* Pt3ZrO in Pm-3m, cubic: LDA volume 15.0 Å³/atom
* Rb2MgMnF6 in P4/mmm, tetragonal, (001) biaxial strain, ε = +0.5%: PBEsol (remark: not the ground state) volume 14.3 Å³/atom
* V3Mn2ReCo3Pt3 in P-1, triclinic, (100) biaxial strain, ε = -0.75%: PBEsol (remark: doubtful) volume 12.3 Å³/atom
* Sc2TaNbO8 in Pnc2, orthorhombic, at 8 gigapascals: r2SCAN volume 11.2 Å³/atom
* V4WC4N in R-3m, rhombohedral: LDA volume 8.9 Å³/atom
* C12H10Cl2ZnN2O4 in P-1, triclinic: SevenNet-l3i5+D3(BJ) (machine-learned potential) volume 9.8 Å³/atom
* Sc3AuGa3Ge2 in P-62m, hexagonal: PBEsol volume 17.7 Å³/atom
* Sn4GeS4Se6 in P3m1, trigonal, +3.6% [0001] uniaxial strain: rev-vdW-DF2 volume 25.0 Å³/atom